First-principles data

| Compound | Symmetry | Case | Method | Result |
|---|---|---|---|---|
| In2AlP3 | P3m1 | (11-20) surface, 8.1 Å slab | DFT (PBEsol) | mean distance to the nearest neighbour 2.430 Å; distance between the film's outermost nuclei 6.788 Å; shortest distance between two atoms 2.328 Å |
| In2AlAsSb2 | P3m1 | (11-20) surface, 4.4 Å film | DFT (PBEsol) | mean distance to the nearest neighbour 2.609 Å; distance between the film's outermost nuclei 3.145 Å; shortest distance between two atoms 2.408 Å |
| Sc2YN3 | P-3m1 | (10-10) surface, 11.3 Å slab | DFT (PBEsol) | mean distance to the nearest neighbour 2.134 Å; distance between the film's outermost nuclei 9.774 Å; shortest distance between two atoms 1.987 Å |
| CoB | Pnma | (001) surface, 5.9 Å slab | DFT (PBE) | mean distance to the nearest neighbour 1.887 Å; distance between the film's outermost nuclei 4.587 Å; shortest distance between two atoms 1.717 Å |
| Sb2S3 | Pnma | free-standing 2D crystal, 2-layer | PBE+D3(BJ) | mean distance to the nearest neighbour 2.529 Å; height between the outermost atoms 10.45 Å; mean spacing of the layers 5.632 Å |
| GaAl2P3 | P3m1 | (11-20) surface, 3.9 Å slab | DFT (PBEsol) | mean distance to the nearest neighbour 2.288 Å; distance between the film's outermost nuclei 2.334 Å; shortest distance between two atoms 2.282 Å |
| LaBO3 | - | thin (010)-oriented layer, ~8 Å thick, outermost O replaced by Se | DFT (PBEsol) | mean distance to the nearest neighbour 1.650 Å; height between the outermost atoms 8.586 Å; distance from a replaced site to the nearest atom of the rest of the film 1.967 Å |
| ordered In0.2Al0.8Sb | R3m | (11-20) surface, 6.6 Å slab | DFT (PBEsol) | mean distance to the nearest neighbour 2.682 Å; distance between the film's outermost nuclei 5.236 Å; shortest distance between two atoms 2.652 Å |
| SrCdSi3 | I4mm | (100) surface, 7.0 Å slab | DFT (PBE) | mean distance to the nearest neighbour 2.670 Å; distance between the film's outermost nuclei 4.765 Å; shortest distance between two atoms 2.427 Å |
| TiNbC2 | P4/mmm | (110) surface, 6.6 Å slab | DFT (PBEsol) | mean distance to the nearest neighbour 2.132 Å; distance between the film's outermost nuclei 4.492 Å; shortest distance between two atoms 2.072 Å |
| ordered Hf0.5Zr0.5Se2 | C2/m | free-standing 2D crystal, 1L | PBE+D3(BJ) | mean distance to the nearest neighbour 2.675 Å; height between the outermost atoms 3.183 Å; lattice constant a 3.746 Å; lattice constant b 6.476 Å |
| CuZnO2 | Pmma | (110) surface, 5.9 Å slab | DFT (PBEsol) | mean distance to the nearest neighbour 1.866 Å; distance between the film's outermost nuclei 3.196 Å; shortest distance between two atoms 1.782 Å |